At the DFT-r2SCAN level, monoclinic Y₄N₂S₃ (space group C2/c, #15) shows a number of 4d electrons per yttrium atom in filled states of 1.6, a VBM-referenced center of mass of the occupied Y 4d partial DOS of -2.28 eV, a number of 2p electrons per nitrogen atom in filled states of 4.1, a VBM-referenced center of mass of the occupied N 2p partial DOS of -1.30 eV, a number of 3p electrons per sulfur atom in filled states of 4.8 and a VBM-referenced center of mass of the occupied S 3p partial DOS of -2.40 eV.